{"compound": "BaNi3Se4", "space_group": "Cm, #8", "method": "r²SCAN", "crystal density [g/cm^3]": 5.22, "cohesive energy per atom [eV/atom]": 4.05}
{"compound": "Na3MoF6", "space_group": "P21/c, #14", "method": "r²SCAN", "crystal density [g/cm^3]": 3.55, "energy above the lowest-energy combination of other phases [meV per atom]": -13, "cohesive energy per atom [eV/atom]": 4.28}
{"compound": "YInHfTe5", "space_group": "P21/m", "method": "r²SCAN+rVV10", "crystal density [g/cm^3]": 6.23, "energy above the lowest-energy combination of other phases [meV per atom]": 139, "cohesive energy per atom [eV/atom]": 4.16}
{"compound": "CsRbAu2", "space_group": "I41/acd", "method": "r²SCAN", "crystal density [g/cm^3]": 6.96, "energy above the lowest-energy combination of other phases [meV per atom]": 66, "cohesive energy per atom [eV/atom]": 2.34}
{"compound": "GdIn2O4", "space_group": "Cm", "method": "r²SCAN", "crystal density [g/cm^3]": 7.20, "energy above the lowest-energy combination of other phases [meV per atom]": 46, "cohesive energy per atom [eV/atom]": 5.27, "total DOS at the Fermi energy [per eV per atom]": 0.04}
{"compound": "ZrSbAs", "space_group": "C2/m, #12", "method": "r²SCAN+rVV10", "crystal density [g/cm^3]": 7.28, "energy above the lowest-energy combination of other phases [meV per atom]": 68, "cohesive energy per atom [eV/atom]": 4.78, "total DOS at the Fermi energy [per eV per atom]": 0.23}
{"compound": "GeIr2O6", "space_group": "C2, #5", "system": "spin-restricted", "method": "r²SCAN", "crystal density [g/cm^3]": 9.74, "cohesive energy per atom [eV/atom]": 4.90, "total DOS at the Fermi energy [per eV per atom]": 0.586}
{"compound": "La2ThSi3O11", "space_group": "Pn-3, #201", "method": "r²SCAN", "crystal density [g/cm^3]": 7.00, "energy above the lowest-energy combination of other phases [meV per atom]": 208, "cohesive energy per atom [eV/atom]": 6.80}
{"compound": "AlGe4N5", "space_group": "Cmc21, #36", "method": "r²SCAN", "crystal density [g/cm^3]": 4.95, "cohesive energy per atom [eV/atom]": 4.61}
{"compound": "Ni2SnRuO6", "space_group": "R3", "method": "r²SCAN+U+rVV10", "crystal density [g/cm^3]": 6.76, "energy above the lowest-energy combination of other phases [meV per atom]": 88}
{"compound": "Zr3BN5", "space_group": "P2/m, #10", "method": "r²SCAN", "crystal density [g/cm^3]": 5.51, "energy above the lowest-energy combination of other phases [meV per atom]": 144, "cohesive energy per atom [eV/atom]": 6.81, "total DOS at the Fermi energy [per eV per atom]": 0.10}
{"compound": "BiSc2F3", "space_group": "P2/m, #10", "method": "r²SCAN+rVV10", "crystal density [g/cm^3]": 4.82, "energy above the lowest-energy combination of other phases [meV per atom]": 132, "cohesive energy per atom [eV/atom]": 5.28, "total DOS at the Fermi energy [per eV per atom]": 0.12}